With perturbation theory (r2SCAN), we obtain for Al2CuAgS4 (space group No. 82) (temperature: 600, bands: hse06, carriers: holes, doping: 19) a high-frequency dielectric constant used as input to AMSET of 5.7.

With r2SCAN meta-GGA, we obtain for AlZr4Ge7 (space group No. 119) a volumetric mass density of 6.86 g/cm^3, an E_hull (compound itself excluded from the hull) of -3 meV atom⁻¹, an atomization energy per atom of 5.09 eV/atom and a DOS at the Fermi level of 0.19 per eV per atom.

Calculations on Pt3Sc5 (space group No. 193) with r2SCAN+rVV10 yield a volumetric mass density of 8.77 g/cm^3, an E_hull (compound itself excluded from the hull) of 25 meV atom⁻¹, an atomization energy per atom of 6.00 eV/atom and a DOS at the Fermi level of 0.91 per eV per atom.

Calculations on lutetium orthoarsenate (space group No. 141) with HSE06 hybrid DFT yield a theoretical bandgap of 5.95 eV.

Calculations on a (201)-oriented V2Ti2C3 surface (space group No. 12) with r2SCAN meta-GGA yield an E_vac − E_F of 3.68 eV.

Calculations on double perovskite ReBa2NaO6 with r2SCAN meta-GGA yield a volumetric mass density of 6.74 g/cm^3, an E_hull (compound itself excluded from the hull) of -99 meV atom⁻¹ and an atomization energy per atom of 5.52 eV/atom.

With r2SCAN, from the optical spectrum, we obtain for Zn2AgNd (space group No. 62) a ħω_p (Drude) of 3.06 eV.

Calculations on V8Ru (space group R-3) with r2SCAN meta-GGA yield an E_f of -0.18 eV/atom.

With HSE06 hybrid DFT, we obtain for indium(II) oxide (space group No. 139) a net magnetic moment μ of 0.00 μB per atom.

With r2SCAN meta-GGA, we obtain for a (100)-oriented Zn5Rh8B4 surface (space group No. 65) an E_vac − E_F of 4.45 eV.

With r2SCAN+U, we obtain for the (01-12) surface of TiVO3 (space group R3c) (remark: may be polar) a surface formation energy of 1.45 J m-2.

With r2SCAN meta-GGA, we obtain for a (20-1)-oriented SiTeS surface (space group No. 12) (remark: perhaps lowered by a distortion) a surface formation energy of 0.04 J m-2.